Simulation summary

the aqueous cleavage of the Si-Si bond of SiHF2-SiH3 (a cluster model of silicon) by NH2O⁻, 3 further explicit waters, etchant at 1 mol/L, associative path / ωB97M-V/C-PCM//B3LYP-D4 (remark: this method missed its lab check; in ωB97M-V/SMD it lies below a neighboring minimum, so is no barrier from that side) / free energy of the second transition state (formation of the Si–O bond) relative to the isolated reactants at 25 °C: -27.0 kJ mol⁻¹ / G_rel of the 3rd TS (H transfer, T = 25 °C, zero at separated reactants): -23.8 kJ mol⁻¹
water attack on cluster-modeled AlAs (Al(OH)2(H2O)-AsH2) with Al-As bond rupture in aqueous solution, hydrolytic cleavage in neat water with 3 additional explicit waters / ωB97M-V/SMD//B3LYP-D4 (remark: this method missed its lab check; in ωB97M-V/SMD it lies below a neighboring minimum, so is no barrier from that side; includes the metal's uptake of water; the metal may hold too few waters) / free energy of the hydrogen-transfer transition state TS2 with respect to the isolated reactants at 25 °C: 1.8 kJ mol⁻¹
Si–O bond cleavage in Si(OH)F2-OSiH3 (a cluster model of SiO2) by H3PO4 in aqueous solution, 4 extra explicit H2O, [etchant] = 1 M, associative pathway / r2SCAN-D4/SMD//B3LYP-D4 (remark: this method missed its lab check; in ωB97M-V/SMD it lies below a neighboring minimum, so is no barrier from that side) / free energy of the hydrogen-transfer transition state TS2 with respect to the isolated reactants at 25 °C: 29.0 kJ mol⁻¹